Task: estimate the r2SCAN result for an O atom (bonded to 1 In, 1 Ga and 1 Zn; 3.36 Å from the defect) at an O vacancy (charge +2; the missing O was bonded to 3 In; nearest metals In at 2.3 Å, In at 2.4 Å, In at 3.0 Å, Ga at 3.5 Å and In at 3.6 Å) in amorphous InGaZnO4 of low density (5.53 g/cm³) (remark: not checked against measurements; a learned potential made the glass; includes a lasting rearrangement of the glass; without the cell's charged background, about 0.2 eV higher per unit of positive charge; with the core hole its sign may differ).
Answer: O 1s BE shift (initial state only) vs. mean O BE of the defect-free film 0.21 eV and defect-induced initial-state shift in the O 1s binding energy of the same atom 0.19 eV

Task: estimate the r2SCAN result for an O atom (bonded to 2 In and 1 Zn; 2.95 Å from the defect) at an O vacancy (charge 0; the missing O was bonded to 1 In, 1 Ga and 1 Zn; nearest metals Ga at 1.6 Å, Zn at 1.6 Å, In at 2.0 Å, In at 3.5 Å and Ga at 3.6 Å) in amorphous In-Ga-Zn-O (In:Ga:Zn = 2:1:2) (remark: not checked against measurements; a learned potential made the glass; with the core hole its sign may differ).
Answer: O 1s BE shift (initial state only) vs. mean O BE of the defect-free film -0.76 eV and defect-induced initial-state shift in the O 1s binding energy of the same atom 0.14 eV

Task: estimate the r2SCAN result for an O atom (bonded to 2 In and 2 Zn; 3.51 Å from the defect) at interstitial H (charge -1; as a hydroxyl; nearest metals Zn at 2.3 Å, Zn at 2.4 Å, Zn at 2.5 Å, Zn at 2.7 Å and Zn at 2.9 Å) in amorphous In-Zn oxide (In:Zn = 1:3) (remark: not checked against measurements; a learned potential made the glass; it may ionize in a larger cell; metals trap two of the electrons, and in HSE06 such forms are almost never as stable as charge +1; includes a lasting rearrangement of the glass; without the cell's charged background, about 0.2 eV higher per unit of positive charge; with the core hole its sign may differ).
Answer: O 1s BE shift (initial state only) vs. mean O BE of the defect-free film 0.38 eV and defect-induced initial-state shift in the O 1s binding energy of the same atom -0.11 eV

Q: What does r2SCAN give for an O atom (bonded to 1 In, 1 Ga and 1 Zn; to 1 In, 2 Ga and 1 Zn without the defect; 2.56 Å from the defect) at an O vacancy (charge 0; the missing O was bonded to 1 In, 1 Ga and 1 Zn; nearest metals Zn at 1.5 Å, Ga at 1.7 Å, In at 2.1 Å, Ga at 2.9 Å and Zn at 3.5 Å) in amorphous In-Ga-Zn-O (In:Ga:Zn = 2:1:1) (remark: not checked against measurements; a learned potential made the glass; with the core hole its sign may differ)?
A: The O 1s BE shift (initial state only) vs. mean O BE of the defect-free film is 0.12 eV and the defect-induced initial-state shift in the O 1s binding energy of the same atom is -0.06 eV.